Compound & Symmetry & Case & Functional & Remark & Result \\
\hline
ScGeTe4 & Cmc21 & sheet, 2 layers & SOGGA & - & electronic density of states near the Fermi level (within about 0.2 eV) 0.395 states/eV per atom \\
RbNbAsO5Cl & P4/nmm & (100) surface, 6.7 Å film & HSE03 & - & ionization potential 7.9 eV \\
LuRbO$_2$ & P6$_3$/mmc & (11$\bar{2}$0) face, 6.8 Å film & HSE06 & - & ionization potential 3.8 eV \\
Pd$_3$Y$_3$Si$_2$Ge & P$\bar{6}$2m & - & PET-OMat-S (machine-learned potential) & - & ΔE$_f$ -1.0 eV per atom \\
HfTe8TiVZr & Cm, #8 & - & HSE06+D3(BJ) & - & highest spin moment of any atom 1.913 μ_B \\
Ni$_3$Ta$_2$ & P4/nmm & (110) face, 4.4 Å film & EAM (force field) & - & surface energy σ 2.0 J m-2 \\
La3RhAl3Ge2 & P31m & neutral Al-on-La antisite, 27-atom cell, from the pure elements & HSE06 & doubtful: it includes the strain energy of another functional's geometry & formation enthalpy 2.4 eV \\
Sr2IrZn & R3m & neutral Ir vacancy, 28-atom cell & r²SCAN & - & electronic density of states near the Fermi level (within about 0.4 eV) 0.576 states/eV per atom \\